InGaZnO<sub>4</sub> quenched into the amorphous state at 270 K ps⁻¹, O atom (bonded to 1 In and 2 Ga; 2.87 Å from the defect) at interstitial H (charge -1; as H on metal; nearest metals Ga at 1.6 Å, Ga at 2.3 Å, In at 2.5 Å, Ga at 3.0 Å and Ga at 3.2 Å); DFT-r2SCAN (remark: such values missed their lab check; a learned potential made the glass; usually not the lowest form at this charge); NQCC C_Q for ¹⁷O: 5.81 MHz; EFG asymmetry parameter η: 0.54